First-principles data

Ca₄Cu₂Ga₃ (#12) / r2SCAN / permittivity at 633 nm (ε1) -11 / permittivity at 633 nm (ε2) 13
BaSc₂S₄ (#62) / r2SCAN / mean Bader charge (Ba) 1.47 e / mean Bader charge (Sc) 1.89 e / mean Bader charge (S) -1.31 e
Sc₂PTe (#166) / r2SCAN (remark: metallic, and in good metals electrons carry most of the heat) / bulk over shear modulus 1.47 / longitudinal sound speed 5.82 km/s / transverse sound speed 3.47 km/s / mean sound speed 3.84 km/s / Debye temperature 409 K / minimum lattice thermal conductivity 0.91 W/(m K)
NiPa₄O₁₀ (#2) / HSE06 / calculated least direct gap 0.43 eV
RbNaIrCl₆ (#149) / r2SCAN+rVV10 / energy of formation -1.35 eV per atom
Sr₂NiIrGe₂ (#72) / r2SCAN+rVV10 / shear modulus 26.8 GPa / Young's modulus 63.5 GPa / Poisson ratio 0.19 / density 6.54 g/cm³ / hydrostatic bulk modulus 24.7 GPa / universal anisotropy index 3.1
Pd7CuP2 (I4/mmm) / r2SCAN / volume 14.8 Å³ per atom
Chevrel phase CeMo₆S₈ / r2SCAN / band centre from the Fermi level (filled shells, S 3p) -3.93 eV